r2SCAN+rVV10 with HSE06 band edges run on AlInN2(110) [wurtzite (10-10)]/hexagonal cadmium sulfide (10-10) interface finished: valence band offset ΔEv (positive if lower in CdS) = -0.351 eV, conduction band offset ΔEc (positive if lower in CdS) = -0.0272 eV
r2SCAN+rVV10 with HSE06 band edges run on Ba2ZnSb2(110)/rhombohedral indium monoselenide (0001) interface finished: valence band offset ΔEv (positive if lower in InSe) = 1.51 eV, conduction band offset ΔEc (positive if lower in InSe) = 1.00 eV
r2SCAN+rVV10 with HSE06 band edges run on Cmcm YBO3(100) on Fm-3m SrS(100) finished: valence band offset ΔEv (positive if lower in SrS) = -1.82 eV, conduction band offset ΔEc (positive if lower in SrS) = 1.88 eV
r2SCAN+rVV10 with HSE06 band edges run on InGaSb2(001) [zincblende (100)]/Ca4As2O(001) interface finished: valence band offset ΔEv (positive if lower in Ca4As2O) = 1.05 eV, conduction band offset ΔEc (positive if lower in Ca4As2O) = -0.701 eV
r2SCAN+rVV10 with HSE06 band edges run on cubic cadmium selenide (110)/aluminum titanate (010) interface finished: valence band offset ΔEv (positive if lower in Al2TiO5) = 2.46 eV, conduction band offset ΔEc (positive if lower in Al2TiO5) = -0.869 eV
r2SCAN+rVV10 with HSE06 band edges run on cadmium diphosphide (100)/hexagonal molybdenum disulfide (0001) interface finished: valence band offset ΔEv (positive if lower in MoS2) = 0.541 eV, conduction band offset ΔEc (positive if lower in MoS2) = 1.21 eV
r2SCAN+rVV10 with HSE06 band edges run on tetragonal germanium dioxide (110)/gallium arsenide (110) interface finished: valence band offset ΔEv (positive if lower in GaAs) = -2.50 eV, conduction band offset ΔEc (positive if lower in GaAs) = -0.0580 eV
r2SCAN+rVV10 with HSE06 band edges run on sodium arsenide (10-11)/CaZn2As2(10-11) interface finished: valence band offset ΔEv (positive if lower in CaZn2As2) = -0.557 eV, conduction band offset ΔEc (positive if lower in CaZn2As2) = -1.05 eV
r2SCAN+rVV10 with HSE06 band edges run on HfPdSn(100)/barium stannate (100) interface finished: valence band offset ΔEv (positive if lower in BaSnO3) = 2.90 eV, conduction band offset ΔEc (positive if lower in BaSnO3) = 0.894 eV
r2SCAN+rVV10 with HSE06 band edges run on SrGd2O4(100)/hexagonal molybdenum ditelluride (0001) interface (remark: 4f levels left out) finished: valence band offset ΔEv (positive if lower in MoTe2) = -0.464 eV, conduction band offset ΔEc (positive if lower in MoTe2) = 3.41 eV
r2SCAN+rVV10 with HSE06 band edges run on calcium cyanamide (01-12)/silicon(110) interface, lattice match 2 finished: valence band offset ΔEv (positive if lower in Si) = -3.04 eV, conduction band offset ΔEc (positive if lower in Si) = 0.698 eV
r2SCAN+rVV10 with HSE06 band edges run on Pmn21 Cu3AsS4(010) on P63/mmc MoTe2(0001) finished: valence band offset ΔEv (positive if lower in MoTe2) = 0.0658 eV, conduction band offset ΔEc (positive if lower in MoTe2) = -0.173 eV